Simulation summary

At the HSE06 level, a (100) slab of walstromite (BaCa2Si3O9) (O termination above O and O, from the bulk band edges) shows an ionization energy of 7.0 eV.
At the HSE06 level, a (010) slab of C28H22CuN8O6 in P-1 (a half layer of H termination above H, from the bulk band edges) shows an ionization energy of 5.7 eV.